Crystal  Symmetry  Functional  Average DOS within approximately ±0.4 eV of the Fermi level [states/eV per atom]
WHfMo2S8  P-6m2  r2SCAN  0.108